{"formula": "aluminum tin bismuth telluride (Al4SnBi2Te)", "sg": "#121", "xc": "r2SCAN+rVV10", "volume [Å³ per atom]": 30.9}